Simulation summary

At the PBEsol on HSE06 geometries level, As on N's site next to Fe on Ga's site in wurtzite GaN (space group P63mc) (charge +2, spin 5/2, about Cs symmetry, nucleus: Ga with 4 N at 1.93 to 1.96 Å, 3.27 Å from the atom with the most spin, mean of 4 alike) (remark: a state with opposed spins is lower; not HSE06's ground state; not a gapped ground state in this method) shows a ⁶⁹Ga quadrupole coupling constant of -7.36 MHz and a N↑ − N↓ in the atom's Voronoi cell of 0.015 electrons. According to r²SCAN on HSE06 geometries, a Hf–Zn defect pair (Hf_Ga–Zn_Ga) in monoclinic Ga2O3 (charge +1, spin 1/2, on the Ga site with 4 O at a mean 1.84 Å and the Ga site with 6 O at a mean 2.00 Å, about C1 symmetry, nucleus: Ga with 4 O at 1.82 to 1.87 Å, 3.19 Å from the atom with the most spin) (remark: the sign means little, as η is near 1) has a ⁶⁹Ga quadrupole coupling constant of 18.9 MHz.